Within r2SCAN + SOC, BaAu2GeTe4 in I222 (remark: The undoped crystal's own electrons and holes change the coefficient by 10 μV/K or more up to 10¹⁹ per cm³ at 300 K, up to 10²⁰ at 600 K and up to 10²⁰ at 900 K, and the second set's often at heavier doping and lower temperature too. Those values hang on the overlap, and on giving electrons and holes the same relaxation time. r2SCAN can close a real gap. HSE06 gives these bands a gap of 0.11 eV) is found to have a thermopower S (undoped, c direction, 300 K) of -16 uV/K, a thermopower S (undoped, c direction, 600 K) of -11 uV/K and a thermopower S (undoped, c direction, 900 K) of -12 uV/K. Within r2SCAN+U, tetragonal MgMn2O4 is found to have a F_vib(50 K) of 71 meV/atom, a F_vib(100 K) of 71 meV/atom, a F_vib(200 K) of 64 meV/atom, a F_vib(298 K) of 51 meV/atom, a F_vib(600 K) of -25 meV/atom and a F_vib(1000 K) of -180 meV/atom. SrLaAuO3 in Cmcm, orthorhombic was studied in r2SCAN meta-GGA (remark: has imaginary modes), where its frequency of the most unstable phonon mode equals -27 1/cm, its upper limit of the phonon spectrum equals 665 1/cm and its frequency of the uppermost LO branch as q → 0 equals 665 1/cm. Within r2SCAN meta-GGA, CaAgRhF6 in P42nm (remark: signs depend on the cell's orientation) is found to have a Pockels coefficient r13 of 5.87 pm/V, a Pockels coefficient r51 of 5.56 pm/V and a Pockels coefficient r33 of -0.81 pm/V.